Simulation summary

Compound, Symmetry, System, Functional, Remark, Result
reduced-density amorphous InGaZnO4 (ρ = 4.75 g cm⁻³), -, "O atom (bonded to 3 In and 1 Zn; 3.34 Å from the defect) at an O vacancy (charge +2; the missing O was bonded to 1 In, 1 Ga and 1 Zn; nearest metals Zn at 2.3 Å, In at 3.3 Å, Ga at 3.3 Å and In at 3.6 Å)", r2SCAN, "not checked against measurements; a learned potential made the glass; without the cell's charged background, about 0.2 eV higher per unit of positive charge; with the core hole its sign may differ", initial-state O 1s binding-energy shift (relative to its element's mean in the defect-free film) 0.06 eV; initial-state O 1s binding-energy shift (relative to the same atom without the defect) 0.07 eV
alpha-quartz silica, No. 154, "carbon–aluminum complex (C(Si)–Al(Si)), charge 0, spin 1/2, about C1 symmetry, nucleus: Al with 4 O at 1.70 to 1.84 Å, part of the defect, 3.62 Å from the atom with the most spin", PBEsol on HSE06 geometries, the isotropic part lacks core polarization, isotropic ²⁷Al hyperfine coupling a -0.47 MHz; axial ²⁷Al hyperfine coupling b (A∥ = a + 2b) 0.40 MHz